Simulation summary

GeAs4S7 (P-3m1, no. 164) was studied in GLLB-SC, where its calculated band gap E_g equals 0.99 eV.

Within PET-OMAD-S (machine-learned potential), Hf2InP (P63/mmc, no. 194) (+1.5% biaxial strain in the (0001) plane) is found to have a mean atomic volume of 20.4 Å³ per atom.

Within r²SCAN, Cd2OSe (P4/nmm) (on the lattice of Ca2OSe) is found to have a density of electronic states g(E) within roughly 0.2 eV on either side of the Fermi level of 0.189 states/eV per atom.

Ta8CoPd3 (P4/mmm) was studied in GGA-PBEsol, where its mean atomic volume equals 16.1 Å³ per atom.